DFT results

Q: What does HSE06-D3(BJ)//r²SCAN+rVV10 give for the reaction C2H5* → C2H5(g) (desorption of a radical) at a surface As adatom on otherwise clean InAs(111)B-2×2 (nothing adsorbed on one neighboring As, simulation cell of 1.92 nm²) (remark: not checked against measurements)?
A: The desorption energy is 0.94 eV.